trigonal PtAgKF6 in P-31c / DFT-r2SCAN / E_form -1.88 eV/atom
rhombohedral PuLi8O6 in R-3 / DFT-r2SCAN / ab-plane hole mass 42 m0 / c-axis hole mass m_h,c 14 m0
monoclinic ULiI6 in C2 / r²SCAN+rVV10 / unsigned on-site spin magnetic moment (U, w/ SOC) 1.30 μ_B
rhombohedral CoZnLa2O6 in R-3 / DFT-HSE06 / calculated minimum direct band gap 2.59 eV